DFT results

Within DFT (LDA), Ge2SnS2Se4 in P3m1 (remark: doubtful: it includes the strain energy of another functional's geometry) is found to have a formation energy of -0.2 eV per atom.
BaSbO3 in R-3 was studied in MACE-MPA-0 (machine-learned potential), where its bulk modulus equals 113 GPa.
TlNbO3 in R3m was studied in TASK, where its hole mass (harmonic mean over directions) equals 0.577 m_e.
In3Al2GaP5Bi in Cm was studied in DFT (r2SCAN), where its computed band gap equals 0.4 eV.
Within DFT (PBEsol), CsBiS2 in R3m is found to have a bulk modulus of 40 GPa.
Within PET-MAD-S 1.6 (machine-learned potential), Mg5ZnO6 in P4/mmm (+3% biaxial strain in the (001) plane) is found to have a volume of 10 Å³ per atom.
Within DFT (PBEsol), A15 V3Ga (+1.5% biaxial strain in the (001) plane) is found to have a density of 6.954 g/cm³, a mean distance to the nearest neighbour of 2.382 Å, a shortest distance from V to its first shell of neighbours of 2.293 Å, a longest distance from V to its first shell of neighbours of 2.940 Å and a strain normal to the (001) plane of -2.022 %. Experimentally, unstrained V3Ga (Pm-3n) has a density of 6.64 g/cm³ (x-ray lattice parameters).
SnPb2SSe2 in P-3m1 was studied in PET-OMAD-S (machine-learned potential), where its formation energy equals -0.5 eV per atom.
ZrPd2P2 in P-3m1 was studied in AM05, where its computed band gap equals 0.0 eV.
Within DFT (PBEsol), CdSb2 in Pna2_1 is found to have a highest zone-centre vibration of the computed cell of 182.4 cm⁻¹ and a hole mass (harmonic mean over directions) of 0.324 m_e.
WCo3Al2 in P4/mmm was studied in EAM (force field) (remark: doubtful: it relaxed to a cell whose proportions differ from the given one's by over 8%), where its elastic constant C44 equals 77.19 GPa, its Poisson's ratio (Hill average) equals 0.355, its longitudinal speed of sound in a polycrystal equals 4.596 km/s, its transverse speed of sound in a polycrystal equals 2.181 km/s and its elastic Debye temperature equals 303.5 K.
B2PAs in Pmc2_1 (+1.2% biaxial strain in the (001) plane) was studied in r²SCAN-L, where its volume equals 13 Å³ per atom.
Within DFT (LDA), MoIrGeSi in Cmmm is found to have a density of states within about 0.2 eV of the Fermi level of 0.555 states/eV per atom.
Within rVV10, ZrPt2S5Se in P3m1 is found to have a computed band gap of 0.2 eV.
Be2HF3 in C2 was studied in HSE06+BSE, where its binding energy of the lowest direct exciton equals 2.728 eV, its energy of the lowest bright exciton equals 7.088 eV and its refractive index at 589 nm with excitons equals 1.439.
Within DFT (PBEsol), Al3GaGeSb2Te in Cm is found to have a computed band gap of 0.6 eV.